Simulation summary

At the MACE-MPA-0 (machine-learned potential) level, monoclinic Ga3ScO6 (space group Cm) ((001) biaxial strain, ε = -3.6%) shows a volume per atom of 11.0 Å³ per atom.
At the SevenNet-l3i5 (machine-learned potential) level, hexagonal Zn2PCl (space group P-6m2) shows a formation energy of -0.23 eV/atom.
At the DFT (PBEsol) level, CaZn3O4 (space group I-42m) (+1% uniaxial strain along [100], other dimensions held) shows a calculated band-gap energy of 1.42 eV.
At the DFT (r2SCAN) level, Mo4S4Se3Te (space group Pm) shows a calculated band-gap energy of 0.89 eV.
According to HSE06@PBE, a 2D form of BiSbGa2Te6 (remark: doubtful) has an electron affinity of 4.39 eV.
According to DFT (PBEsol), a 2D form of MoReS3Se (uniaxially strained by -0.75% along a shortest lattice vector) has a density of states within about 0.2 eV of the Fermi energy of 0.445 states/eV per atom, a strain energy per atom of 0.587 meV/atom and a σ_2D (uniaxial, tensile positive) of -0.869 N/m.
According to DFT (PBE), tetragonal RuAg (space group P4/mmm) has a lowest optical-branch frequency at the BZ center (negative for an imaginary mode) of 118.2 cm⁻¹.
At the DFT-LDA level, hexagonal Ga2NP (space group P-6m2) (remark: doubtful) shows a density of states within about 0.2 eV of the Fermi energy of 0.063 states/eV per atom.